## amorphous In-Ga oxide (In:Ga = 1:1), O atom (bonded to 3 In; 3.51 Å from the defect) at an O vacancy (charge 0; the missing O was bonded to 3 In; nearest metals In at 1.7 Å, In at 1.9 Å, In at 2.6 Å, Ga at 3.4 Å and Ga at 3.5 Å)
r2SCAN results
remark: such values missed their lab check; a learned potential made the glass
quadrupole coupling C_Q of ¹⁷O: 4.28 MHz
field-gradient asymmetry η: 0.70

## amorphous InGaZnO4, O atom (bonded to 2 Ga and 1 Zn; to 1 In, 2 Ga and 1 Zn without the defect; 3.25 Å from the defect) at an O vacancy holding two H (charge +2; as one H on metal and a hydroxyl; the missing O was bonded to 2 Ga and 1 Zn; nearest metals Ga at 1.8 Å, Ga at 1.9 Å, Zn at 2.5 Å, Zn at 3.9 Å and Ga at 3.9 Å)
r2SCAN results
remark: such values missed their lab check; a learned potential made the glass
quadrupole coupling C_Q of ¹⁷O: 3.70 MHz
field-gradient asymmetry η: 0.57

## amorphous In-Ga-Zn oxide (In:Ga:Zn = 1:2:1), O atom (bonded to 1 In and 3 Zn; 3.40 Å from the defect) at interstitial H (charge +1; as a hydroxyl; nearest metals Ga at 2.5 Å, Ga at 2.5 Å, In at 2.6 Å, Ga at 2.9 Å and Ga at 3.3 Å)
HSE06 on r²SCAN geometries results
remark: such values missed their lab check; a learned potential made the glass
quadrupole coupling C_Q of ¹⁷O: -2.60 MHz

## a-InGaZnO (In:Ga:Zn = 3:2:1), O atom (bonded to 2 In and 1 Ga; 2.47 Å from the defect) at interstitial H (charge -1; as H on metal; nearest metals In at 1.9 Å, In at 2.0 Å, Ga at 2.8 Å, Ga at 3.0 Å and In at 3.5 Å)
LAK on r²SCAN geometries results
remark: such values missed their lab check; a learned potential made the glass; the structure isn't a minimum in HSE06; usually not the lowest form at this charge
quadrupole coupling C_Q of ¹⁷O: 4.90 MHz